DFT results

optB88-vdW//rev-vdW-DF2 run on surface step Ir(acac)3* → Ir(CH3C(O)CC(CH3)O)(acac)2* + H* on a slab of Ir(211) carrying 5.5 preadsorbed CO per nm², 1.82 nm² cell, acac: acetylacetonate (remark: the same calculation in rev-vdW-DF2 missed its lab check on clean surfaces' barriers) finished: activation energy from the adsorbed reactant = 0.55 eV, ΔETS relative to the clean surface (gas-phase reference for both) = 0.80 eV
optB88-vdW//rev-vdW-DF2 run on reaction Cu(C2H5)* → Cu* + C2H5* on Al/Cu-terminated η2-CuAl(001) (axes b < c < a) (remark: the same calculation in rev-vdW-DF2 missed its lab check) finished: activation energy from the adsorbed reactant = 0.56 eV
r²SCAN+rVV10//rev-vdW-DF2 run on Rh(CH2CHCH2)(CO)2* → Rh(CH2CHCH2)(CO)* + CO* on the (110) face of RhAl, Al/Rh-terminated, with 2.0 CH3CH(CH2)CH3 nm⁻² preadsorbed, surface cell area 1.01 nm² (remark: the same calculation in rev-vdW-DF2 missed its lab check on clean surfaces' barriers; the layer rearranges into a higher form than its reference, and a lower one may exist) finished: activation energy from the adsorbed reactant = 0.38 eV, saddle-point energy with respect to the gaseous reactant = -3.15 eV, ΔETS relative to the clean surface (gas-phase reference for both) = -0.09 eV
optB88-vdW//rev-vdW-DF2 run on reaction Ta(NH2)Cp(CO)2* → Ta(NH2)Cp(CO)* + CO* on N-terminated ε-TaN(10-11) (remark: the same calculation in rev-vdW-DF2 missed its lab check) finished: activation energy from the adsorbed reactant = 0.32 eV
RPBE//rev-vdW-DF2 run on the reaction Ru(tmm)(CO)3* → Ru(CH2C(CH)CH2)(CO)3* + H* on Al-terminated RuAl(100) precovered with 6.2 CH3 per nm², 1.61 nm² cell, tmm: trimethylenemethane (remark: the barrier may be too high, as the path starts above the reactants' lowest state; the barrier may be too low, as DFT didn't follow the whole path; the reactant is unbound in this method, so this means little) finished: activation energy from the adsorbed reactant = 2.58 eV
RPBE//rev-vdW-DF2 run on decomposition of adsorbed SiI2OH to adsorbed SiIOH and adsorbed I on the silicon-terminated (10-11) face of hexagonal MoSi2 (remark: the barrier may be too low, as DFT didn't follow the whole path) finished: activation energy from the adsorbed reactant = 0.13 eV
optB88-vdW//rev-vdW-DF2 run on reaction Ni(EtCp)2* → Ni(cyclo[C(CHCH3)CHCHCHCH])(EtCp)* + H* on Al-terminated NiAl(100) (remark: the same calculation in rev-vdW-DF2 missed its lab check) finished: activation energy from the adsorbed reactant = 0.88 eV, saddle-point energy with respect to the gaseous reactant = -1.52 eV
r²SCAN+rVV10//rev-vdW-DF2 run on SiH3CH3* scission to SiH2CH3* + H* over Ni-terminated δ-phase Ni2Si (100) (lattice axes b < a < c) carrying 2.9 preadsorbed PF3 per nm², surface cell area 1.05 nm² (remark: the same calculation in rev-vdW-DF2 missed its lab check on clean surfaces' barriers; it may split as it lands; the layer rearranges into a higher form than its reference, and a lower one may exist) finished: activation energy from the adsorbed reactant = 0.26 eV
RPBE//rev-vdW-DF2 run on reaction Co(tmeda)Cl2* → Co(CH3N(CH3)CH2CHN(CH3)CH3)Cl2* + H* on Si-terminated CoSi2(111) precovered with 6.1 I per nm², 1.49 nm² cell, tmeda: tetramethylethylenediamine (remark: an adsorbed state may be short-lived; the barrier may be too high, as the path starts above the reactants' lowest state; the layer rearranges into a higher form than its reference, and a lower one may exist; the search may have missed a lower arrangement of the layer; the reactant is unbound in this method, so this means little) finished: activation energy from the adsorbed reactant = 3.59 eV
rev-vdW-DF2 run on elementary step *HN(CH3)2 → *N(CH3)2 + *H on the Ni/Si-terminated (010) facet of NiSi in the cell setting with b < a < c (remark: this method missed its lab check) finished: activation energy from the adsorbed reactant = 0.60 eV, saddle-point energy with respect to the gaseous reactant = -0.85 eV
optB88-vdW//rev-vdW-DF2 run on CH3CHCHC(CH3)O* dissociating to CH3CCHC(CH3)O* + H* on Al/Cu-terminated θ-CuAl2(101) (remark: the same calculation in rev-vdW-DF2 missed its lab check) finished: activation energy from the adsorbed reactant = 1.06 eV, saddle-point energy with respect to the gaseous reactant = -0.78 eV
optB88-vdW//rev-vdW-DF2 run on loss of the cyclo-CCHCHCHCH ligand from Mo(cyclo-CCHCHCHCH)(CO)2(NO)* to the Mo(321) surface, leaving Mo(CO)2(NO)* (remark: the same calculation in rev-vdW-DF2 missed its lab check; an adsorbate's ring lies on the surface, and has nearly left its metal) finished: activation energy from the adsorbed reactant = 1.23 eV
r²SCAN+rVV10//rev-vdW-DF2 run on reaction Al(C2H5)2(EtCp)* → Al(C2H5)2* + (EtCp)* on Al-terminated Ni2Al3(10-11) (remark: the same calculation in rev-vdW-DF2 missed its lab check; an adsorbate's ring lies on the surface, and has nearly left its metal) finished: activation energy from the adsorbed reactant = 0.04 eV
RPBE//rev-vdW-DF2 run on the reaction MoCl4* → MoCl3* + Cl* on Si-terminated Mo3Si(110) precovered with 5.9 I per nm², 1.35 nm² cell (remark: the reactant is unbound in this method, so this means little) finished: activation energy from the adsorbed reactant = 1.50 eV
rev-vdW-DF2 run on reaction Rh(Me-amd)(CO)2* → Rh(Me-amd)(CO)* + CO* on Rh(111) precovered with 23.5 B per nm², 1.57 nm² cell, Me-amd: N,N'-dimethylacetamidinate (remark: this method missed its lab check on clean surfaces' barriers; the surface itself rearranges; an adsorbed state may be short-lived; the layer has a lower arrangement that the search missed; the search may have missed a lower arrangement of the layer) finished: activation energy from the adsorbed reactant = 1.34 eV
rev-vdW-DF2 run on the reaction (CH3)3CNH2* → CH3C(CH2)(CH3)NH2* + H* on Ru(0001) precovered with 1.3 cod per nm², 1.59 nm² cell, cod: 1,5-cyclooctadiene (remark: this method missed its lab check on clean surfaces' barriers) finished: activation energy from the adsorbed reactant = 0.70 eV
r²SCAN+rVV10//rev-vdW-DF2 run on reaction Si2Cl6* → 2 SiCl3* on Si-terminated NbSi2(10-12) precovered with 5.2 I per nm², surface cell area 1.53 nm² (remark: the same calculation in rev-vdW-DF2 missed its lab check on clean surfaces' barriers; only an estimate, as no saddle converged) finished: activation energy from the adsorbed reactant = 1.74 eV, saddle-point energy with respect to the gaseous reactant = 1.13 eV
r²SCAN+rVV10//rev-vdW-DF2 run on the reaction CH2CHCCH* → CH2CHCC* + H* on Si/Ti-terminated C54-TiSi2(131) (axes a < b < c) (remark: the same calculation in rev-vdW-DF2 missed its lab check) finished: activation energy from the adsorbed reactant = 1.21 eV, saddle-point energy with respect to the gaseous reactant = -2.53 eV
RPBE//rev-vdW-DF2 run on the reaction SiH3N(CH3)2* → SiH2N(CH3)2* + H* on Co/Si-terminated CoSi(100) precovered with 1.9 (Cp) per nm², 1.56 nm² cell (remark: it may split as it lands) finished: activation energy from the adsorbed reactant = 0.05 eV
rev-vdW-DF2 run on the reaction Al(CH3)* → Al* + CH3* on Al-terminated γ-TiAl(110) precovered with 15.3 Al per nm², 1.37 nm² cell (remark: this method missed its lab check on clean surfaces' barriers) finished: activation energy from the adsorbed reactant = 0.69 eV, reverse activation barrier from the separately adsorbed products = 0.73 eV, ΔETS relative to the clean surface (gas-phase reference for both) = -0.48 eV
rev-vdW-DF2 run on the reaction AlH2(Me-amd)* → AlH2* + Me-amd* on Cu(111), Me-amd: N,N'-dimethylacetamidinate (remark: this method missed its lab check; DFT didn't follow the whole path) finished: activation energy from the adsorbed reactant = 0.63 eV
r²SCAN+rVV10//rev-vdW-DF2 run on the reaction Hf(NH3)Br* → Hf(HBr)(NH2)* on Hf/N-terminated HfN(100) (remark: the same calculation in rev-vdW-DF2 missed its lab check; the path's real top is probably higher; only an estimate, as no saddle converged; a reactant or product has no intact minimum) finished: activation energy from the adsorbed reactant = 1.84 eV
RPBE//rev-vdW-DF2 run on loss of one H atom from adsorbed H2O2 to the Ni(111) surface, leaving OOH* and H* (remark: only an estimate, as no saddle converged; a reactant or product has no intact minimum; further bonds break past the saddle) finished: activation energy from the adsorbed reactant = 0.72 eV, saddle-point energy with respect to the gaseous reactant = 0.68 eV
optB88-vdW//rev-vdW-DF2 run on the reaction Rh(CH2CHCH2)(CO)2* → Rh(CH2CCH2)(CO)2* + H* on Si-terminated MnP-type RhSi(011) (axes b < a < c) precovered with 7.6 I per nm², 1.58 nm² cell (remark: the same calculation in rev-vdW-DF2 missed its lab check on clean surfaces' barriers; an adsorbed state may be short-lived) finished: activation energy from the adsorbed reactant = 3.10 eV